formula	space group	system	functional	remark	result
Co on the Mo site at the (112)[11̄0] symmetric tilt grain boundary in C11b MoSi₂	-	solute coverage of one atom per 0.82 nm²	DFT-r2SCAN	not checked against measurements	Rice-Wang change in the work of separation per solute atom (negative if embrittling) (solute at its most stable site on either fracture surface) -1.43 eV; change in the work of separation per area (solute at its most stable site on either fracture surface) -0.28 J/m²; free-surface segregation energy from a substitutional site in bulk MoSi2 (negative if bound) (solute at its most stable site on either fracture surface) -2.00 eV
gas-phase dissociative electron attachment e⁻ + CH2OMe → OCH3⁻ + CH2	-	parent molecule: methoxymethyl radical	B2GP-PLYP-D3(BJ)//ωB97X-D3(BJ)	not checked against measurements	thermochemical threshold energy at 0 K 2.62 eV
the Σ77 (8-23)[11-2] symmetric tilt grain boundary in diamond-cubic Si	-	-	DFT-r2SCAN	not checked against measurements	work of separation to the crystal's plain, relaxed faces 2.33 J/m²; work of cleaving the perfect crystal on the boundary's planes 3.12 J/m²
bare Cu(111)	-	O atom (bonded to C, and to Cu of the surface) of intact adsorbed tBuCOOH, coverage 1.14 per nm²	PBEsol ΔSCF on r2SCAN+rVV10 geometries	not checked against measurements	core-level O 1s binding-energy shift (relative to O bonded to C in gaseous tBuCOOH, after adding the adsorbate-free surface's work function) -0.91 eV
oxidation of the Ge-Si bond in the SiGe cluster model GeHF₂-SiH₃ by aqueous peracetic acid	-	extra explicit H2O: 3, etchant: 1 mol/L, reaction type: multistep oxidation	ωB97M-V/C-PCM//B3LYP-D4	this method missed its lab check; the change with temperature is unreliable; ωB97M-V's barriers for Ge and SiGe are far above those from measured etch rates	log10 of the Eyring rate per bond in s⁻¹ (80 °C, 1 mol/L of etchant) -1.6
wurtzite GaN	P63mc	N on Ga's site, net spin 1 μB at charge +1 and 0 μB at charge 0	DD-r2SCAN	such values missed their lab check	relaxation energy (charge +1, from the geometry of charge 0) 0.69 eV; Huang Rhys factor (charge +1, from the geometry of charge 0) 16; effective phonon energy (charge +1, along the +1/0 configuration coordinate) 38 meV; relaxation energy (charge 0, from the geometry of charge +1) 0.67 eV; Huang Rhys factor (charge 0, from the geometry of charge +1) 17; effective phonon energy (charge 0, along the +1/0 configuration coordinate) 34 meV
alpha-quartz silica	P3₂21	point defect Br_O, overall spin moment 0 μB when the defect charge is +1, 1 μB when it is 0	HISS + one-dimensional multiphonon theory with HSE06 coupling	one vibration describes it poorly; from an extrapolated curve; other routes probably dominate; near or past the s-wave limit, so it only shows fast capture; such values missed their lab check badly, and real capture can be far faster	direct multiphonon capture cross-section at 300 K (electron capture at charge +1) 6.5e-16 cm²
AlN(0001), with three F for every four top Al atoms	-	etch step *AlF2 + HCl(g) → *AlF2-Cl + H (on 1 N) (HCl splitting its H-Cl bond), 1.00 nm² cell	RPBE//r2SCAN+rVV10	not checked against measurements; a higher saddle may lie on the way; a lower path may exist; the polar slab has an unscreened field; the saddle covers only a later part of the step	activation barrier (from the adsorbed state) 1.42 eV; transition-state energy (relative to the separated reactants) 0.86 eV
Sb in place of one Co atom 0.7 Å below the Si-terminated CoSi2(111) surface	-	Sb relaxes off the site	rev-vdW-DF2	this method missed its lab check on pure metals; the thin clean slab is slightly more stable with its upper planes slid; reference state: metastable, as a structure with a displaced host atom lies lower	segregation energy (from the like site 3.8 Å deep, negative if this site is favored) -2.66 eV
clean RuAl(110) slab	-	C atom (bonded to 2 H and 2 C; one of 2 alike) of intact adsorbed tricarbonyl(1,3-cyclohexadiene)ruthenium, coverage = 1.00/nm2	r2SCAN on r2SCAN+rVV10 geometries	-	Bader charge of C (ground state) 0.02 e
a-Si₂N₂O with mixed termination (1.7 NH₂ + 3.4 OH + 3.4 NH per nm²)	-	HfCl4 adsorbed on a full inhibitor layer of (dimethylamino)trimethylsilane (bound by SiMe3(NMe2) + H* → SiC3H9* + C2H7N; 2.5 per nm²), less one molecule per cell,, 1.18 nm² surface unit cell	HSE06-D3(BJ)//r2SCAN+rVV10	not checked against measurements; one patch of a glass that a learned potential made; the slab has a lower form	molecular adsorption energy (negative if bound) -1.25 eV
HZO (HfZrO₄)	Pc	point defect Pt_Hf, N↑ − N↓ equivalent to 1 μB at q = -1 and 0 μB at q = -2, higher-lying local minimum at q = -1	DFT-r2SCAN	such energies were too low in their lab check	vertical emission energy if radiative (electron capture at charge -1) 1.92 eV; vertical photoionization energy (electron release from charge -2) 3.98 eV
gaseous Rh(C2H4)(acac)	-	acac: acetylacetonate	ωB97X-D3(BJ)	-	dipole moment 1.58 D
hydroxylated monoclinic HfO2(001), with 7.6 bridging OH per nm²	-	C atom (in C2H3O2; bonded to 2 O and C) of reacted acetic acid (split into C2H3O2 (on Hf) and H (on O)), coverage 0.95 per nm²	r2SCAN on r2SCAN+rVV10 geometries	other products may be lower	Bader charge of C (ground state) 1.64 e
wurtzite GaN with Zn on 18.8% of the cation sites and compensating vacancies on 6.25% of the N sites	-	stress-free, one quasi-random Ga39Zn9N45 cell, single domain	DFT-HSE06	not checked against measurements	piezoelectric constant e33 0.82 C/m²; piezoelectric constant e31 -0.42 C/m²; piezoelectric constant e15 -0.27 C/m²; piezoelectric constant e31,f of a clamped film -0.66 C/m²
bixbyite indium(III) oxide	Ia3̄	point defect Cd_In, energetically preferred configuration in each charge state	DD-r2SCAN	not checked against measurements	relaxation volume (charge 0) 2.5 Å³